According to PET-MAD-S 1.6 (machine-learned potential), Ag_Pd (next to 8 Pd and 4 Ta) in TaPd7 (C2/m) (1 in 28) has a ΔE_sub of 1.05 eV. At the DFT-PBEsol level, Li substituting for Mg in MgPt3O6 (Cmmm) (1 in 4) shows a ΔE_sub of 2.10 eV. At the DFT-r2SCAN level, Cl_Te (next to 6 Sb) in GeSb2Te4 (R3m) (1 in 28) (remark: doubtful: it includes the strain energy of another functional's geometry) shows a ΔE_sub of -0.39 eV. According to WC, Ga_Cd (3-fold site) in Cd3Tl2Sb3 (P-1) (1 in 12) (remark: doubtful: it includes the strain energy of another functional's geometry) has a ΔE_sub of 0.20 eV. According to DFT-HSE06, Ti_Ni in hexagonal perovskite BaNiO3 (1 in 6) (remark: doubtful: it includes the strain energy of another functional's geometry) has a ΔE_sub of -6.79 eV. At the DFT (LDA) level, I_Se in HfPtS2Se2 (P-3m1) (1 in 8) (remark: doubtful: it includes the strain energy of another functional's geometry) shows a ΔE_sub of 0.48 eV. According to DFT-r2SCAN, P_S in BaAl2S2Se2 (Cccm) (1 in 8) has a ΔE_sub of 3.01 eV. According to r2SCAN+rVV10+SOC, Cu substituting for Ag (site 1 of 3) in Pd2Ag5 (C2/m) (1 in 20) (remark: doubtful: it includes the strain energy of another functional's geometry) has a ΔE_sub of 0.29 eV. According to DFT-PBEsol, N_O (3-fold site) in Na2MnTeO6 (R3) (1 in 24) has a ΔE_sub of 3.99 eV. According to r2SCAN+rVV10, Hg_Zn in MnZnGa2 (P4/mmm) (1 in 8) has a ΔE_sub of 0.88 eV. At the MACE-MPA-0 (machine-learned potential) level, In_Sn (site 3 of 3) in Ni5Sn7 (I4mm) (1 in 21) shows a ΔE_sub of -0.11 eV. According to DFT-PBEsol, Se_Sb in GaAl3N2Sb2 (Cmm2) (1 in 8) has a ΔE_sub of -0.93 eV. At the PET-OMAD-S (machine-learned potential) level, Pd substituting for Nb (site 2 of 2) in NbSe2 (P63/mmc) (1 in 16) (remark: doubtful: it includes the strain energy of another functional's geometry) shows a ΔE_sub of 2.43 eV. At the DFT-PBEsol level, Hg substituting for Al in L12 TiAl3 (Pm-3m) (1 in 24) shows a ΔE_sub of 0.28 eV. According to DFT (LDA), C_N in a sheet of HfNAt (1 in 8) (remark: doubtful: it includes the strain energy of another functional's geometry) has a ΔE_sub of 4.13 eV. At the DFT-PBEsol level, Ba substituting for Ca in CaYPd4In2 (P-6m2) (1 in 4) shows a ΔE_sub of 0.74 eV.